First-principles data

Formula	System	Method	Remark	Result
Sn-doped tetragonal ZrO2 (P42/nmc) with 25% of the cation sites substituted	fully relaxed, single Zr24Sn8O64 SQS	r2SCAN+rVV10	the tetragonal cell is distorted, and is tetragonal only on average	average Born effective charge of Sn 4.43 e; average Born effective charge of Zr 5.35 e; average Born effective charge of O -2.56 e
tetragonal (P42/nmc) HfO2 with Sn on 12.5% of the cation sites	stress-free, one quasi-random Hf28Sn4O64 cell	r2SCAN+rVV10	the tetragonal cell is distorted, and is tetragonal only on average	average Born effective charge of Sn 4.36 e; average Born effective charge of Hf 5.22 e; average Born effective charge of O -2.56 e